First-principles data

RPBE at r2SCAN's lattice run on diamond cubic Si [Fd-3m], Ga on Si's site next to interstitial C, charge -1, Cs symmetry finished: mean distance from C to 3 Si neighbours (for the defect's C, 64-site cell, one k-point) = 1.796 Å